DFT results

* K<sub>2</sub>LiScCl<sub>6</sub> [I4/m], (1 0 0) face, 10.3 Å thick: DFT-r2SCAN surface energy 0.32 J/m2